Compound; Symmetry; Case; Functional; Calculated band gap [eV]
K2BaSnTe4; #121; -; HSE; 1.6
AgGeSiP3; #8; start: HSE06; GW (G₀W₀@HSE06); 0.5
ZnZrCl6; #163; -; r²SCAN+rVV10; 3.7
SrZrO3; Pnma; -; HSE; 5.3